Li2Sb2Se3S (P1) by HSE06 -> theoretical band gap 0.00 eV
rhombohedral In3GaAlSb5 (indium gallium aluminum antimonide) (R3m), (11-20) facet, 6.8 Å thick layer by PBE -> theoretical band gap 0.23 eV
orthorhombic Mo-W-Al compound Mo2WAl (Imm2) by r2SCAN+rVV10 -> theoretical band gap 0.00 eV
HfTi3N2 (Amm2) by PBE -> theoretical band gap 0.00 eV